ZnAu2Pt [P4mm, no. 99] | DFT-LDA | DOS within ~0.2 eV of E_F: 0.298 states/eV per atom | mean carrier speed at the Fermi energy: 9.821 10⁵ m/s
HfRu2Ti [P4/mmm] | PBEsol+SOC | DOS within ~0.2 eV of E_F: 0.250 states/eV per atom
Au5Ta [Cmmm, no. 65] | DFT-LDA | DOS within ~0.2 eV of E_F: 0.719 states/eV per atom
shandite-type In2Rh3S2 | r2SCAN+D3(BJ) | DOS within ~0.2 eV of E_F: 0.423 states/eV per atom
Sr4As2N [I4/mmm, no. 139], using the Sr4Au2N cell parameters | HSE | DOS within ~0.2 eV of E_F: 0.600 states/eV per atom
TaCo4Al5 [P4/mmm] | r²SCAN | DOS within ~0.2 eV of E_F: 0.398 states/eV per atom
La2Pd2GeAs [P-6m2] | HSE | DOS within ~0.2 eV of E_F: 0.436 states/eV per atom
Al3IrHf2 [R-3m, no. 166] | HSE | DOS within ~0.2 eV of E_F: 0.416 states/eV per atom
epsilon-TaN [P-62m, no. 189], (0001) plane strained biaxially by -1.6% | r²SCAN | DOS within ~0.2 eV of E_F: 0.083 states/eV per atom | strain-induced change in total energy: 13.30 meV per atom | mean in-plane stress σ_∥ (positive = tensile): -11.91 GPa
Cu3Rh2 [R-3m, no. 166], (0001) plane strained biaxially by +1.5% | r²SCAN | DOS within ~0.2 eV of E_F: 0.882 states/eV per atom | strain-induced change in total energy: 6.767 meV per atom | mean in-plane stress σ_∥ (positive = tensile): 5.362 GPa
Ga2LuGe2 [I4/mmm, no. 139], using the LaGa2Ge2 cell parameters | HISS | DOS within ~0.2 eV of E_F: 0.313 states/eV per atom
Ga2PdLaSi [Imm2, no. 44] | r2SCAN+SOC | DOS within ~0.2 eV of E_F: 0.243 states/eV per atom
NiCuO2 [C2/m, no. 12] | N12 | DOS within ~0.2 eV of E_F: 0.322 states/eV per atom | mean carrier speed at the Fermi energy: 2.437 10⁵ m/s | spin polarisation near the Fermi level: 89.71 % | largest on-site spin moment: 1.046 Bohr magnetons
Pd2CuSn4 [R-3m], -1.6% biaxial strain in the (10-10) plane | GGA-PBEsol | DOS within ~0.2 eV of E_F: 0.361 states/eV per atom | strain-induced change in total energy: 4.005 meV per atom | mean in-plane stress σ_∥ (positive = tensile): -2.000 GPa
BaZnNiGa [R3m] | GGA-PBEsol | DOS within ~0.2 eV of E_F: 0.652 states/eV per atom | mean carrier speed at the Fermi energy: 4.176 10⁵ m/s | G_VRH: 15.90 GPa | Young's modulus (Voigt–Reuss–Hill average): 43.52 GPa | c11: 117.4 GPa | c12: 49.77 GPa
CuMoTi [P4/nmm, no. 129] | TASK | DOS within ~0.2 eV of E_F: 0.458 states/eV per atom
NiTaSi4 [R-3m, no. 166] | LDA (VWN) | DOS within ~0.2 eV of E_F: 0.452 states/eV per atom
SnCuRuMg [F-43m, no. 216] | HSE | DOS within ~0.2 eV of E_F: 0.400 states/eV per atom | mean carrier speed at the Fermi energy: 7.549 10⁵ m/s | G_VRH: 36.52 GPa | Young's modulus (Voigt–Reuss–Hill average): 100.3 GPa | c11: 143.9 GPa | c12: 125.6 GPa
orthorhombic RuB2, +1% biaxial strain in (010), no Poisson relaxation | r²SCAN | DOS within ~0.2 eV of E_F: 0.200 states/eV per atom | Drude plasma energy ħω_p averaged over directions: 3.593 eV | ρ_0λ averaged over transport directions: 19.82 10⁻¹⁶ Ω m² | strain-induced change in total energy: 4.018 meV per atom | mean in-plane stress σ_∥ (positive = tensile): 6.967 GPa
Sn4CGe3 [Amm2, no. 38] | HSE | DOS within ~0.2 eV of E_F: 0.188 states/eV per atom
CSi7 [R3] | GGA-PBEsol | DOS within ~0.2 eV of E_F: 0.162 states/eV per atom
CdCa4 [I4/m, no. 87] | DFT-LDA | DOS within ~0.2 eV of E_F: 1.081 states/eV per atom | G_VRH: 10.48 GPa | Young's modulus (Voigt–Reuss–Hill average): 27.23 GPa | c11: 32.89 GPa | c12: 18.01 GPa | c13: 15.70 GPa
InPdHf [Cmcm, no. 63] | HSE | DOS within ~0.2 eV of E_F: 0.447 states/eV per atom
AlGaInSc [Pmmm, no. 47] | WC | DOS within ~0.2 eV of E_F: 0.437 states/eV per atom